Computed values

Compound, Symmetry, Case, Theory, Density of electronic states g(E) within roughly 0.2 eV on either side of the Fermi level [states/eV per atom]
LiO₃ (010) surface, "Imm2, No. 44", 7.5 Å film, PBEsol, 0.197